DFT results

| crystal | case | theory | remark | result |
|---|---|---|---|---|
| methylated a-SiO2 representing SiOCH, with surface densities of 2.8 nm⁻² for Si-CH3 and 1.4 nm⁻² for OH | reaction O-H* + MoOF4 → O-MoF4(OH)*, 10 Pa gas pressure, 1.45 nm² cell | transition-state theory on optB88-vdW//r2SCAN+rVV10 | r2SCAN+rVV10 missed its lab check on sticking probabilities; a higher saddle may lie on the way; an unconfirmed saddle; one patch of a glass that a learned potential made; the product can fall back, so it assumes a further step that takes 1 s; the slab may have a lower form; with estimated vibrations | log10 of the net rate per site in s⁻¹, ignoring competing reactions (150 °C) -9.0; log10 of the net rate per site in s⁻¹, ignoring competing reactions (250 °C) -9.9; log10 of the net rate per site in s⁻¹, ignoring competing reactions (350 °C) -10.5; log10 of the net rate per site in s⁻¹, ignoring competing reactions (450 °C) -11.0 |
| clean W(110) | reaction hexyne → C6H9* + H* (by C-H scission; hexyne = 3-hexyne), 10 Pa gas pressure, 1.13 nm² cell | transition-state theory on rev-vdW-DF2//r2SCAN+rVV10 | this method missed its lab check on sticking probabilities; assumes that the H is carried off | log10 of the net rate per site in s⁻¹, ignoring competing reactions (150 °C) 4.5; log10 of the net rate per site in s⁻¹, ignoring competing reactions (250 °C) 4.4; log10 of the net rate per site in s⁻¹, ignoring competing reactions (350 °C) 4.4; log10 of the net rate per site in s⁻¹, ignoring competing reactions (450 °C) 4.3 |
| clean Ru(0001) | reaction Hf(NEtMe)4 → Hf(NEtMe)3* + NEtMe* (Hf(NEtMe)4 = tetrakis(ethylmethylamido)hafnium), 10 Pa gas pressure, 1.01 nm² cell | transition-state theory on rev-vdW-DF2//r2SCAN+rVV10 | this method missed its lab check on sticking probabilities; crowded by its periodic images; the product can fall back, so it assumes a further step that takes 1 s; with estimated vibrations | log10 of the net rate per site in s⁻¹, ignoring competing reactions (150 °C) -7.1; log10 of the net rate per site in s⁻¹, ignoring competing reactions (250 °C) -5.9; log10 of the net rate per site in s⁻¹, ignoring competing reactions (350 °C) -5.0; log10 of the net rate per site in s⁻¹, ignoring competing reactions (450 °C) -4.3 |
| amorphous Al2O3 surface bearing 7.2 OH groups per nm² | reaction [C6H13S]* + MoO2Cl2 → Cl* + [C6H13S]MoO2Cl at a full inhibitor layer of hexanethiol (bound by HexSH + OH* → C6H13S* + H2O; 4.5 per nm²), 10 Pa gas pressure, 1.11 nm² cell | transition-state theory on r2SCAN+rVV10 | not checked against measurements; from a constrained structure, not a true saddle; one patch of a glass that a learned potential made; the separated products may be too high; the slab has a lower form; with estimated vibrations | log10 of the net rate per site in s⁻¹, ignoring competing reactions (250 °C) -0.6; log10 of the net rate per site in s⁻¹, ignoring competing reactions (400 °C) -0.5; log10 of the net rate per site in s⁻¹, ignoring competing reactions (550 °C) -0.4 |
| β-Si3N4(0001) surface with OH and NH densities of 6.0 and 6.0 nm⁻², respectively | reaction N-H* + Hf(NMe2)4 → N-Hf(NMe2)3* + HNMe2 (Hf(NMe2)4 = tetrakis(dimethylamido)hafnium) at a full inhibitor layer of bis(dimethylamino)dimethylsilane (bound by SiMe2(NMe2)2 + H* → SiC4H12N* + C2H7N; 2.0 per nm²), less one molecule per cell,, 10 Pa gas pressure, 1.50 nm² cell | transition-state theory on rev-vdW-DF2//r2SCAN+rVV10 | not checked against measurements; an unconfirmed saddle; other bonds change too; the slab has a lower form; with estimated vibrations | log10 of the net rate per site in s⁻¹, ignoring competing reactions (150 °C) -15.0; log10 of the net rate per site in s⁻¹, ignoring competing reactions (250 °C) -12.7; log10 of the net rate per site in s⁻¹, ignoring competing reactions (350 °C) -11.1 |